Crystal & Space group & Case & Method & Remark & Result \\
\hline
fifth intermediate in the aqueous cleavage of the Si-N bond of Si(NH2)2F-N(SiH3)2 (a cluster model of silicon nitride) by water (helped by H3PO4) & - & 3 further explicit waters, etchant at 1 mol/L, associative path; at this point: adduct & B3LYP-D4/C-PCM & - & Si-N distance (bond to the leaving group) 1.827 Å \\
the reaction Si2H6* + Br* → SiH3SiH2* + HBr* on Si-terminated C54-TiSi2(111) precovered with 8.8 Br per nm² & - & 1.36 nm² cell & rev-vdW-DF2 & this method missed its lab check on clean surfaces' barriers; the layer has a lower arrangement that the search missed; the barrier may be too high, as the path starts above the reactants' lowest state; the surface itself rearranges; the layer rearranges into a lower form than its reference; the search may have missed a lower arrangement of the layer; may include a further rebuilding of the surface; the layer is metastable; it binds differently on the clean surface & energy of the transition state less that on the clean surface, both relative to the gas 1.49 eV \\
cubic indium(III) oxide & - & Mg substituting for In (MgIn), charge 0, spin 1/2, on the In site with 6 O at a mean 2.19 Å, about C2 symmetry, nucleus: O with 1 Mg at 2.09 Å and 3 In at 2.22 to 2.49 Å, with the most spin, mean of 2 alike & DD-PBE0 on HSE06 geometries & a lower, rearranged state exists & isotropic ¹⁷O hyperfine coupling a -53.7 MHz; axial ¹⁷O hyperfine coupling b (A∥ = a + 2b) -72.9 MHz; quadrupole coupling eQVzz/h of ¹⁷O -7.40 MHz; net spin on the atom (in its Voronoi cell) 0.466 electrons \\
cluster of 2 Mn atoms on the clean Ti termination of TiN(111) & - & lowest-energy geometry found, no chemical reaction with the support & RPBE & the same calculation in r2SCAN+rVV10 missed its lab check; the program warned about an electronic state; the slab's magnetism may be an artefact & binding energy per atom against isolated adatoms (positive if bound) 0.01 eV; energy to detach one atom as an isolated adatom 0.02 eV; binding energy per atom against free atoms (positive if bound) 2.73 eV \\
the gas-phase reaction GeMe3(nPr) → GeHMe3 + propene & - & - & transition-state theory on ωB97M(2)//PBE0-D3(BJ) & not checked against measurements & log10 of the high-pressure rate constant in s⁻¹ (200 °C) -29.1; log10 of the high-pressure rate constant in s⁻¹ (300 °C) -21.6; log10 of the high-pressure rate constant in s⁻¹ (400 °C) -16.3 \\
gas-phase reaction MoCp(CO)2(NO) → MoCp(CO)(NO) + CO & - & - & CCSD(T)//PBE0-D3(BJ) & a ground state's spin is unsure & bond dissociation enthalpy at 298 K 205.2 kJ/mol \\
the gas-phase reaction TeH(NiPr2) → TeH(NHiPr) + propene & - & - & CCSD(T)//PBE0-D3(BJ) & not checked against measurements & activation enthalpy at 298 K (one step) 260.4 kJ/mol \\
orthorhombic rhodium silicide (RhSi) & #62 & off-center B_Rh & r²SCAN + defect scattering theory & not checked against measurements; only the initial slope, as a whole at.% may add far less & residual resistivity in the dilute limit (averaged over directions) 162 μΩ cm per at.%; residual resistivity in the dilute limit (along a) 354 μΩ cm per at.%; residual resistivity in the dilute limit (along b) 34.8 μΩ cm per at.%; residual resistivity in the dilute limit (along c) 97.4 μΩ cm per at.% \\
MoCl$_{5}$ adsorbed on hydroxylated α-quartz SiO$_{2}$(0001) with 9.7 geminal OH groups per nm² & - & coverage 0.70 × 10¹⁴ cm⁻², molecular state & r²SCAN+rVV10 & - & net Bader charge on the adsorbate -0.04 e; vacuum level shift on adsorption 0.16 eV; magnitude of the adsorbate's Hirshfeld spin moment 0.98 μB \\
monoclinic gallium(III) oxide (Ga$_{2}$O$_{3}$) & #12 & β-Ga2O3 type, a > c > b, monoclinic angle 104°, pure shear stress on the (100) plane in the [001] direction & r²SCAN & - & strain energy (at 21% shear strain) 121.8 meV/atom; strain energy (at 21.9% shear strain) 131.4 meV/atom; strain energy (at 22.3% shear strain) 136.1 meV/atom \\
CHC adsorbed on Ru(0001) precovered with 3.9 N per nm² & - & 1.02 nm² cell & rev-vdW-DF2 & the layer rearranges into a higher form than its reference, and a lower one may exist; the search may have missed a lower arrangement of the layer & net Bader charge on the adsorbate -0.68 e; work function change on adsorption -0.20 eV; highest harmonic wavenumber of the adsorbate 3052 cm-1 \\
gaseous MoOCl(OMe) & - & name: chloro(methoxo)oxomolybdenum & PBE0-D3(BJ)//ωB97X-D3(BJ) & not checked against measurements & vertical ionization energy 8.59 eV; adiabatic ionization energy 8.19 eV; vertical electron affinity 1.24 eV; adiabatic electron affinity 1.38 eV; anion vertical detachment energy 1.54 eV \\